{"formula": "bare (0001) surface of α-Al2O3", "case": "reaction Al* + BCl3(g) → [1 B in Al's place]* + AlCl3(g) at a top Al atom (originally bonded to 3 O), surface unit cell of 1.37 nm²", "xc": "r²SCAN+rVV10", "remark": "not checked against measurements", "conversion energy ΔE_conv [eV]": -1.60}
{"formula": "bare rutile TiO2(110)", "case": "reaction Ti* + SiF4(g) → [1 Si in Ti's place]* + TiF4(g) at a top Ti atom (originally bonded to 5 O), 1.15 nm² cell", "xc": "rev-vdW-DF2//r²SCAN+rVV10", "remark": "not checked against measurements; sensitive to the slab's thickness", "conversion energy ΔE_conv [eV]": 0.79}
{"formula": "clean In2O3(111) surface of the bixbyite phase", "case": "reaction In* + NbCl5(g) → [1 Nb in In's place, with 2 Cl adsorbed]* + InCl3(g) at a top In atom (originally bonded to 5 O), surface unit cell of 1.78 nm²", "xc": "r²SCAN+rVV10", "remark": "not checked against measurements", "conversion energy ΔE_conv [eV]": -3.88}
{"formula": "bare amorphous HfO2 surface", "case": "reaction Hf* + WF6(g) → [1 W in Hf's place, with 2 F adsorbed]* + HfF4(g) at a top Hf atom (originally bonded to 5 O), surface unit cell of 1.19 nm²", "xc": "RPBE//r²SCAN+rVV10", "remark": "not checked against measurements; one patch of a glass that a learned potential made", "conversion energy ΔE_conv [eV]": -2.69}
{"formula": "bare β-Ga2O3(010)", "case": "reaction Ga* + HfCl4(g) → [1 Hf in Ga's place, with 1 Cl adsorbed]* + GaCl3(g) at a top Ga atom (originally bonded to 3 O), 1.37 nm² cell", "xc": "r²SCAN+rVV10", "remark": "not checked against measurements; the surface is metastable, as it has a lower form", "conversion energy ΔE_conv [eV]": -2.09}